First-principles data

Compound, Symmetry, System, Theory, Remark, Electron affinity [eV]
tetragonal Mg2Zn3S5, "I-4m2, tetragonal", "(1 0 0) surface, t_film = 5.8 Å", HSE06, -, 3.12
monoclinic MnGa2O4, "C2/m, monoclinic", "(0 1 0) surface, t_film = 4.5 Å", r2SCAN+rVV10, not the ground state, 3.71
Cs2TeCl4Br2, I4/mmm, "(100) surface, 11.3 Å film", HSE06, -, 3.52
cubic TlAt, "Fm-3m, cubic", "(0 0 1) surface, t_film = 14.0 Å", LDA, -, 3.52
tetragonal Ca4ZnO5, "I4, tetragonal", "(1 1 0) surface, t_film = 10.4 Å", PBEsol, -, 1.24
tetragonal AgTaO3, "P4/mbm, tetragonal", "(1 0 0) surface, t_film = 8.3 Å", LDA, -, 4.60
cubic Cs2RuCl6, "Fm-3m, cubic", "(1 1 0) surface, t_film = 10.7 Å", r2SCAN+D3(BJ), -, 5.77
monoclinic Bi2SbGaTe6, "Pm, monoclinic", "nanosheet, 1 monolayer", HSE06, -, 4.78
monoclinic ZrSnS4, "C2/c, monoclinic", "nanosheet, layer count 2", r2SCAN+D3(BJ), -, 5.76
Ca3Ga2O6, I4/mmm, "(101) surface, 11.1 Å film", HSE12, -, 2.56
Ce2N2Se, P-3m1, "(10-11) surface, 6.1 Å film", HSE06, -, 1.42
tetragonal RbSrCl2Br, "P4/mbm, tetragonal", "(1 0 0) surface, t_film = 3.8 Å", PBEsol, -, 2.16
orthorhombic TlCO2H, "Pnna, orthorhombic", "(0 0 1) surface, t_film = 11.7 Å", WC, -, 3.06
KNa2P, Pmmn, "(100) surface, 14.7 Å film", TASK, -, 1.09
monoclinic Cs2PbBr4, "C2/m, monoclinic", "(1 0 0) surface, t_film = 18.7 Å", r2SCAN, -, 2.29
Cs2ThI6, -, "film with its surfaces parallel to the (111) planes, around 14 Å in thickness, indices relative to the ordered structure's axes, outermost I exchanged for Br", PBEsol, -, 2.42